An O atom (neighbours Zn at 1.98 Å (which has 4 O), In at 2.11 Å (6 O), In at 2.14 Å (3 O), Zn at 2.22 Å (4 O); 3.5 Å from the defect) at an O vacancy holding one H (charge 0; as H on metal; the missing O was bonded to 1 In and 3 Zn; nearest metals In at 1.6 Å, Zn at 2.2 Å, Zn at 2.3 Å, Zn at 3.0 Å and In at 3.2 Å) in a-InGaZnO₄ was studied in DFT (r2SCAN) (remark: not checked against measurements; a learned potential made the glass; it may ionize in a larger cell; this form is never the stable one in HSE06), where its isotropic ¹⁷O hyperfine coupling equals -67.8 MHz, its principal ¹⁷O hyperfine value (smallest in size) equals -60.5 MHz, its principal ¹⁷O hyperfine value (middle in size) equals -60.8 MHz and its principal ¹⁷O hyperfine value (largest in size) equals -82.0 MHz. An O atom (neighbours Ga at 1.86 Å (which has 4 O), Ga at 1.92 Å (4 O), Ga at 1.99 Å (5 O); 2.9 Å from the defect) at an O vacancy (charge +1; the missing O was bonded to 3 Ga; nearest metals Ga at 1.7 Å, Ga at 2.0 Å, Ga at 2.3 Å, Ga at 3.3 Å and Ga at 3.3 Å) in a-Ga₂O₃ was studied in LAK on r2SCAN geometries (remark: not checked against measurements; a learned potential made the glass; this form is never the stable one in HSE06), where its isotropic ¹⁷O hyperfine coupling equals -66.8 MHz, its principal ¹⁷O hyperfine value (smallest in size) equals -57.2 MHz, its principal ¹⁷O hyperfine value (middle in size) equals -57.5 MHz and its principal ¹⁷O hyperfine value (largest in size) equals -85.7 MHz. Within LAK on r2SCAN geometries, an O atom (neighbours Ga at 1.82 Å (which has 3 O), In at 2.14 Å (5 O), In at 2.20 Å (5 O), Ga at 2.34 Å (5 O); 3.16 Å from the defect) at an O vacancy (charge +1; the missing O was bonded to 1 In and 2 Ga; nearest metals Ga at 1.7 Å, In at 1.9 Å, Ga at 2.3 Å, Ga at 3.2 Å and Ga at 3.4 Å) in amorphous ternary oxide containing indium and gallium in a mole ratio of 1 to 5 (remark: not checked against measurements; a learned potential made the glass; this form is never the stable one in HSE06) is found to have an isotropic ¹⁷O hyperfine coupling of -39.5 MHz, a principal ¹⁷O hyperfine value (smallest in size) of -27.9 MHz, a principal ¹⁷O hyperfine value (middle in size) of -28.1 MHz and a principal ¹⁷O hyperfine value (largest in size) of -62.4 MHz. An O atom (neighbours Zn at 2.01 Å (which has 4 O), Zn at 2.07 Å (4 O), In at 2.10 Å (4 O), In at 2.11 Å (5 O); 3.06 Å from the defect) at an O vacancy (charge +1; the missing O was bonded to 1 In and 3 Zn; nearest metals Zn at 1.9 Å, In at 1.9 Å, Zn at 2.3 Å, Zn at 2.5 Å and Zn at 3.5 Å) in amorphous oxide with a metal composition of In:Ga:Zn = 1:1:2 was studied in DFT (r2SCAN) (remark: not checked against measurements; a learned potential made the glass; this form is never the stable one in HSE06), where its isotropic ¹⁷O hyperfine coupling equals -51.4 MHz, its principal ¹⁷O hyperfine value (smallest in size) equals -37.2 MHz, its principal ¹⁷O hyperfine value (middle in size) equals -37.4 MHz and its principal ¹⁷O hyperfine value (largest in size) equals -79.5 MHz. An O atom (neighbours Ga at 1.84 Å (which has 3 O), Zn at 1.97 Å (4 O), In at 2.11 Å (5 O), In at 2.63 Å (6 O); 2.82 Å from the defect) at an O vacancy (charge +1; the missing O was bonded to 1 In, 1 Ga and 1 Zn; nearest metals Ga at 1.7 Å, In at 2.0 Å, Zn at 2.3 Å, In at 3.2 Å and Zn at 3.4 Å) in amorphous In-Ga-Zn oxide (In:Ga:Zn = 4:2:3) was studied in LAK on r2SCAN geometries (remark: not checked against measurements; a learned potential made the glass; this form is never the stable one in HSE06), where its isotropic ¹⁷O hyperfine coupling equals -21.9 MHz, its principal ¹⁷O hyperfine value (smallest in size) equals -11.5 MHz, its principal ¹⁷O hyperfine value (middle in size) equals -11.6 MHz and its principal ¹⁷O hyperfine value (largest in size) equals -42.6 MHz. An O atom (neighbours Ga at 1.87 Å (which has 4 O), Ga at 1.90 Å (3 O), In at 2.17 Å (6 O); 3.35 Å from the defect) at an O vacancy holding one H (charge 0; as H on metal; the missing O was bonded to 2 Ga and 1 Zn; nearest metals Ga at 1.7 Å, Ga at 2.0 Å, Zn at 2.2 Å, Ga at 3.3 Å and Ga at 3.3 Å) in amorphous oxide with a metal composition of In:Ga:Zn = 1:4:1 was studied in DFT (r2SCAN) (remark: not checked against measurements; a learned potential made the glass; it may ionize in a larger cell; this form is never the stable one in HSE06), where its isotropic ¹⁷O hyperfine coupling equals -101 MHz, its principal ¹⁷O hyperfine value (smallest in size) equals -87.0 MHz, its principal ¹⁷O hyperfine value (middle in size) equals -88.0 MHz and its principal ¹⁷O hyperfine value (largest in size) equals -126 MHz. Within LAK on r2SCAN geometries, an O atom (neighbours Ga at 1.82 Å (which has 4 O), Ga at 1.88 Å (4 O), In at 2.15 Å (4 O); 2.87 Å from the defect) at an O vacancy (charge +1; the missing O was bonded to 1 In and 3 Ga; nearest metals In at 2.0 Å, Ga at 2.1 Å, Ga at 2.2 Å, Ga at 2.4 Å and Ga at 3.1 Å) in amorphous ternary oxide containing indium and gallium in a mole ratio of 1 to 2 (remark: not checked against measurements; a learned potential made the glass; this form is never the stable one in HSE06) is found to have an isotropic ¹⁷O hyperfine coupling of -114 MHz, a principal ¹⁷O hyperfine value (smallest in size) of -102 MHz, a principal ¹⁷O hyperfine value (middle in size) of -103 MHz and a principal ¹⁷O hyperfine value (largest in size) of -136 MHz. An O atom (neighbours Ga at 1.86 Å (which has 4 O), Ga at 1.93 Å (4 O), Zn at 2.11 Å (4 O); 2.71 Å from the defect) at an O vacancy (charge +1; the missing O was bonded to 3 Ga; nearest metals Ga at 1.9 Å, Ga at 2.1 Å, Ga at 2.2 Å, Zn at 2.9 Å and Ga at 3.0 Å) in amorphous ternary oxide containing gallium and zinc in a mole ratio of 5 to 1 was studied in DFT (r2SCAN) (remark: not checked against measurements; a learned potential made the glass; it may ionize in a larger cell; this form is never the stable one in HSE06), where its isotropic ¹⁷O hyperfine coupling equals -138 MHz, its principal ¹⁷O hyperfine value (smallest in size) equals -130 MHz, its principal ¹⁷O hyperfine value (middle in size) equals -130 MHz and its principal ¹⁷O hyperfine value (largest in size) equals -156 MHz. An O atom (neighbours In at 2.09 Å (which has 4 O), In at 2.21 Å (6 O), In at 2.26 Å (6 O), In at 2.27 Å (4 O); 2.47 Å from the defect) at an O vacancy (charge +1; the missing O was bonded to 2 In and 2 Zn; nearest metals Zn at 1.7 Å, In at 2.1 Å, Zn at 2.3 Å, In at 2.4 Å and In at 3.8 Å) in amorphous oxide with a metal composition of In:Ga:Zn = 3:1:1 was studied in DFT (r2SCAN) (remark: not checked against measurements; a learned potential made the glass; it may ionize in a larger cell; this form is never the stable one in HSE06), where its isotropic ¹⁷O hyperfine coupling equals -81.0 MHz, its principal ¹⁷O hyperfine value (smallest in size) equals -68.0 MHz, its principal ¹⁷O hyperfine value (middle in size) equals -69.0 MHz and its principal ¹⁷O hyperfine value (largest in size) equals -105 MHz. An O atom (neighbours Ga at 1.85 Å (which has 4 O), Ga at 1.86 Å (4 O), Ga at 1.88 Å (4 O); H at 2.22 Å; 2.22 Å from the defect) at interstitial H (charge 0; as H on metal; nearest metals Zn at 1.8 Å, Ga at 2.6 Å, Ga at 2.7 Å, Ga at 2.8 Å and Ga at 2.9 Å) in amorphous Ga-Zn oxide (Ga:Zn = 1:1) was studied in DFT (r2SCAN) (remark: a learned potential made the glass; this form is never the stable one in HSE06), where its isotropic ¹⁷O hyperfine coupling equals -30.7 MHz, its principal ¹⁷O hyperfine value (smallest in size) equals -18.8 MHz, its principal ¹⁷O hyperfine value (middle in size) equals -18.9 MHz and its principal ¹⁷O hyperfine value (largest in size) equals -54.3 MHz. An O atom (neighbours Ga at 1.81 Å (which has 3 O), Zn at 1.98 Å (4 O), In at 2.12 Å (5 O); 2.99 Å from the defect) at an O vacancy (charge +1; the missing O was bonded to 1 In, 2 Ga and 1 Zn; nearest metals Ga at 1.8 Å, In at 1.9 Å, Ga at 2.1 Å, Zn at 2.5 Å and Zn at 3.5 Å) in amorphous oxide with a metal composition of In:Ga:Zn = 1:2:1 was studied in HSE06 on r2SCAN geometries (remark: not checked against measurements; a learned potential made the glass; this form is never the stable one in HSE06), where its isotropic ¹⁷O hyperfine coupling equals -35.5 MHz, its principal ¹⁷O hyperfine value (smallest in size) equals -21.9 MHz, its principal ¹⁷O hyperfine value (middle in size) equals -22.3 MHz and its principal ¹⁷O hyperfine value (largest in size) equals -62.4 MHz. Within DFT (r2SCAN), an O atom (neighbours Ga at 1.87 Å (which has 4 O), Ga at 1.88 Å (3 O), In at 2.15 Å (5 O); 3.97 Å from the defect) at an O vacancy holding one H (charge 0; as H on metal; the missing O was bonded to 3 In and 1 Ga; nearest metals In at 2.1 Å, In at 2.4 Å, Ga at 2.6 Å, In at 3.0 Å and In at 3.0 Å) in amorphous In-Ga-Zn oxide (In:Ga:Zn = 4:1:1) (remark: not checked against measurements; a learned potential made the glass; this form is never the stable one in HSE06) is found to have an isotropic ¹⁷O hyperfine coupling of -45.4 MHz, a principal ¹⁷O hyperfine value (smallest in size) of -34.1 MHz, a principal ¹⁷O hyperfine value (middle in size) of -34.6 MHz and a principal ¹⁷O hyperfine value (largest in size) of -67.6 MHz.